Q: What does r2SCAN meta-GGA give for Ni2Al3 (space group P-3m1) (D513 structure, in shear on (10-11) along [-12-10], other stresses relaxed) (remark: the indices depend on the axes' setting, which may be turned 180° about c from the usual one)?
A: The length of the most stretched Ni–Al bond at 0% shear strain is 2.517 angstrom, the length of the most stretched Ni–Al bond at 1.4% shear strain is 2.532 angstrom, the length of the most stretched Ni–Al bond at 3.5% shear strain is 2.556 angstrom, the length of the most stretched Ni–Al bond at 7% shear strain is 2.600 angstrom, the length of the most stretched Ni–Al bond at 10.5% shear strain is 2.648 angstrom and the length of the most stretched Ni–Al bond at 14% shear strain is 2.703 angstrom.